{"formula": "Ge2PBr", "case": "selenium atom occupying a bromine lattice site (Se_Br) in a sheet, 1 in 8", "xc": "PET-OMat-S (machine-learned potential)", "energy of substitution [eV]": 0.57}
{"formula": "Bi8O8TeSe3", "sg": "C2/m", "xc": "GGA-PBEsol", "speed of sound (shear waves, polycrystal) [km/s]": 1.943, "elastic Debye temperature θD [K]": 244.1}
{"formula": "Ta2Si", "sg": "Fm-3m", "case": "neutral vacant silicon site (Va_Si), 24-atom cell, Si-rich", "xc": "r²SCAN", "remark": "doubtful: it includes the strain energy of another functional's geometry", "formation energy E_f [eV]": 2.94}
{"formula": "Al5AsSb4", "sg": "R3m", "case": "(11-20) facet, 8.6 Å film", "xc": "GGA-PBE", "CBM depth below vacuum [eV]": 4.21}
{"formula": "GeSiO4", "sg": "P-421m", "case": "(100) facet, 8.5 Å film", "xc": "optB88-vdW", "remark": "doubtful: it includes the strain energy of another functional's geometry", "surface energy per unit area [J/m²]": 1.28}
{"formula": "Zr2NbMoN4", "sg": "Pmm2", "case": "neutral zirconium-on-niobium antisite (Zr_Nb), 32-atom cell", "xc": "GGA-PBE", "electronic density of states near the Fermi level (within about 0.4 eV) [states/eV per atom]": 0.378}
{"formula": "zinc-blende AlP", "case": "(110) facet, 7.8 Å film", "experiment": "bulk AlP (F-43m): smallest direct gap = 3.6 eV (298 K)", "xc": "PBE0@PBE", "computed minimum vertical band gap [eV]": 3.232}
{"formula": "alpha-quartz GeO2", "sg": "P3221", "case": "(0001) facet, 7.7 Å film", "xc": "HSE06@PBE", "CBM depth below vacuum [eV]": 5.42}
{"formula": "zinc-blende CdSe", "experiment": "band gap = 1.67 eV (zincblende)", "xc": "HSE06@PBE", "computed largest energy gap near the Fermi level [eV]": 1.460, "computed HOMO-LUMO energy gap ΔEHL [eV]": 1.460}
{"formula": "K2NaSb", "sg": "P63mc", "xc": "LDA", "CBM effective mass [m0]": 0.09}
{"formula": "BaSrTi2O6", "sg": "Fm-3m", "experiment": "Ba0.5Sr0.5TiO3 (alloy, Pm-3m): electronic permittivity = 5.37 (298 K, square of refractive index, film deposited at 0% OMR, refractive index squared), refractive index = 2.45 (film, at 470 nm, 298 K)", "xc": "GGA-PBE", "average electronic part of the relative permittivity": 6.503, "zero-frequency electronic refractive index (directional average)": 2.550, "birefringence n∥ − n⊥ relative to the optic axis": 0.000}
{"formula": "orthorhombic GdScO3", "case": "(100) facet, 8.7 Å film", "xc": "GGA-PBE", "magnetization M [μB/atom]": 1.40}
{"formula": "PdAu3", "sg": "I4/mmm", "case": "(100) facet, 8.1 Å film", "xc": "GGA-PBEsol", "work function Φ [eV]": 5.30}
{"formula": "Mg2AlIn3S8", "sg": "R-3m", "xc": "RPBE", "average volume per atom [Å3/atom]": 23.0}
{"formula": "HfMoN2", "sg": "P-6m2", "case": "(11-20) surface, 3.6 Å film", "xc": "GGA-PBE", "work function Φ [eV]": 3.17}
{"formula": "CdSnAs2", "sg": "R-3m", "case": "(11-20) facet, 6.0 Å film", "xc": "LDA", "remark": "doubtful: it includes the strain energy of another functional's geometry", "surface energy per unit area [J/m²]": 0.77}